Calculations on tetragonal TiAgCu (I4mm, tetragonal) (on the lattice of ZrAgCu) with GGA-PBEsol yield a DOS near E_F (about ±0.2 eV) of 0.637 states/eV per atom, an average v_F of 2.445 10⁵ m/s, a spin polarization near E_F of 15.78 %, a highest spin moment of any atom of 0.374 μB, an isotropically averaged Drude plasma energy of 2.754 eV and an intraband plasma energy for polarisation parallel to the basal plane of 2.976 eV.